Computed values

1. TaTi2O6 (P42/mnm, tetragonal), (001) slab, thickness t = 17.9 Å: r²SCAN+D3(BJ)-ATM (remark: doubtful) surface energy 1.48 J/m²
2. Ag2CuSnSe4 (I-4): HSE06 (remark: doubtful: it includes the strain energy of another functional's geometry) energy of formation -0.27 eV per atom
3. Li (Immm, orthorhombic), Hf at a substitutional site, substituted fraction x = 1/48: r²SCAN density of states within about 0.4 eV of the Fermi level 0.485 states/eV per atom
4. double perovskite Ca2ScOsO6, (010) slab, thickness t = 5.6 Å: HISS (remark: not the ground state; doubtful: it includes the strain energy of another functional's geometry) surface energy 1.60 J/m²
5. LaPtBi (P63mc), (11-20) surface, 7.1 Å film: r²SCAN electron affinity 3.54 eV
6. LaIrZn (P-6m2, hexagonal): r²SCAN volume 22.0 Å³ per atom
7. Ba2SrIn2As3P (Cm, monoclinic): MACE-MPA-0+D3(BJ) (machine-learned potential) bulk modulus 43 GPa
8. BaMg6Zn4 (P-6m2), Cu substituting for Zn (8-fold site), 1 in 12: HISS density of states within about 0.4 eV of the Fermi level 0.353 states/eV per atom
9. V5B2C (I4/mcm, tetragonal): WC (remark: doubtful: it includes the strain energy of another functional's geometry) energy of formation -0.60 eV per atom
10. Au2Zn3 (P-3m1, trigonal), (10-10) slab, thickness t = 11.1 Å: HSE06 calculated band gap 0.00 eV
11. Y3AlN4 (Pm-3m): PET-OMat-S (machine-learned potential) volume 13.6 Å³ per atom
12. In9Sn2Bi (P4/mmm, tetragonal), neutral interstitial In, supercell size: 24 atoms, reference: pure elements: r²SCAN (remark: doubtful) defect formation energy 0.26 eV